{"compound": "ordered TiS1.5Se0.5", "system": "two-dimensional crystal", "method": "PBEsol", "density of states within about 0.2 eV of the Fermi level [states/eV per atom]": 0.188}
{"compound": "C15 TaV2", "space_group": "Fd-3m", "system": "-1.5% uniaxial strain along [001]", "method": "PBE", "remark": "doubtful: the average over energy may be far from the value at the Fermi level itself, and can even change the other way", "density of states within about 0.2 eV of the Fermi level [states/eV per atom]": 1.340}
{"compound": "Pb2SbNbO6", "space_group": "Pmm2", "method": "PBE", "density of states within about 0.2 eV of the Fermi level [states/eV per atom]": 0.212}
{"compound": "Zn2PbP2", "space_group": "P-4m2", "method": "LDA", "density of states within about 0.2 eV of the Fermi level [states/eV per atom]": 0.467}
{"compound": "ordered GaAs0.2Sb0.8", "space_group": "R3m", "system": "-1% biaxial strain parallel to (10-10)", "method": "PBE", "density of states within about 0.2 eV of the Fermi level [states/eV per atom]": 0.023}
{"compound": "CaAg3", "space_group": "I4/mmm", "method": "WC", "density of states within about 0.2 eV of the Fermi level [states/eV per atom]": 0.420, "mean Fermi velocity [10⁵ m/s]": 7.789}
{"compound": "CuNiSe2", "space_group": "P3m1", "method": "MS2", "density of states within about 0.2 eV of the Fermi level [states/eV per atom]": 0.909, "mean Fermi velocity [10⁵ m/s]": 3.857}
{"compound": "inverse Heusler Mn2CoSi", "method": "PBE", "remark": "doubtful", "density of states within about 0.2 eV of the Fermi level [states/eV per atom]": 0.753, "mean Fermi velocity [10⁵ m/s]": 1.369, "spin polarisation near the Fermi level [%]": 99.46, "largest spin moment on one atom [μB]": 2.619}
{"compound": "ordered IrGe0.5Si0.5", "space_group": "Pmn2_1", "method": "PBEsol", "density of states within about 0.2 eV of the Fermi level [states/eV per atom]": 0.477}
{"compound": "IrNi3Si2", "space_group": "P-3m1", "method": "PBEsol", "density of states within about 0.2 eV of the Fermi level [states/eV per atom]": 0.405}
{"compound": "HfTiSi2", "space_group": "Pmmm", "method": "r2SCAN", "density of states within about 0.2 eV of the Fermi level [states/eV per atom]": 0.455, "mean Fermi velocity [10⁵ m/s]": 4.866}
{"compound": "CoAg2Cu", "space_group": "P2/m", "system": "+1.6% biaxial strain in the (010) plane", "method": "optB88-vdW", "density of states within about 0.2 eV of the Fermi level [states/eV per atom]": 0.879, "mean Fermi velocity [10⁵ m/s]": 3.041, "spin polarisation near the Fermi level [%]": -65.66, "largest spin moment on one atom [μB]": 1.529}